Simulation summary

With r²SCAN+D3(BJ), we obtain for the AgGaTe2(110) surface (I-42d) (6.7 Å slab) an electron affinity (EA) of 4.42 eV.
With PBEsol, we obtain for RbPb2PBr2 (P-6m2) a calculated gap between the highest occupied and lowest unoccupied levels of 0.124 eV.